Computed values

At the r2SCAN level, Mg_i migration in Y2O3 [Ia-3] (bixbyite, charge state +2) shows a migration barrier in all three dimensions of 1.05 eV. According to RPA+ on r2SCAN's orbitals, As_i migration in BN (zinc-blende, charge state -1) (remark: this method missed its lab check) has a migration energy for three-dimensional diffusion of 6.87 eV.